Calculated properties

r²SCAN+rVV10 gives the reaction C2H5* + H* → C2H6(g) (recombinative desorption) at a threefold atom at the trench's edge and the dimer atom that it bears (In-C2H5 and As-H) on otherwise adsorbate-free β2(2×4) InAs(001) (2.96 nm² surface cell) a d(C–H) at the TS (bond formed) of 1.66 Å, a d(In–C) at the TS (bond cleaved) of 2.37 Å, a d(As–H) at the TS (bond cleaved) of 1.78 Å and a lower bound on the TS imaginary frequency of 1214 cm⁻¹.

r²SCAN+rVV10 predicts that the reaction C2H5* + H* → C2H6(g) (recombinative desorption) at two top atoms that face each other across a trough (Al-C2H5 and N-H) on otherwise clean AlN(10-10) (1.23 nm² supercell) (remark: the saddle covers only part of the step) has a TS bond length of the new C-H bond of 1.39 Å, a TS bond length of the scissile Al-C bond of 2.14 Å, a TS bond length of the scissile N-H bond of 1.41 Å and a TS imaginary frequency (lower bound) of 1307 cm⁻¹.

r²SCAN+rVV10 predicts that the reaction CH3* + H* → CH4(g) (recombinative desorption) at facing atoms of two dimer rows (Si-CH3 and Ge-H) on otherwise bare Si(001)-2×1 (2.36 nm² supercell) (remark: a bare dimer is flat rather than buckled in some state) has a TS bond length of the new C-H bond of 1.39 Å, a TS bond length of the scissile Si-C bond of 2.36 Å, a TS bond length of the scissile Ge-H bond of 1.89 Å and a TS imaginary frequency (lower bound) of 1109 cm⁻¹.

r²SCAN+rVV10 predicts that the reaction CH3* + H* → CH4(g) (recombinative desorption) at an adatom and the nearest rest atom (Ge-CH3 and Ge-H) on otherwise clean germanium(111)-2×2 with adatoms (1.66 nm² surface cell) has a d(C–H) at the TS (bond formed) of 1.64 Å, a d(Ge–C) at the TS (bond cleaved) of 2.53 Å, a d(Ge–H) at the TS (bond cleaved) of 1.72 Å and a lower bound on the TS imaginary frequency of 1150 cm⁻¹.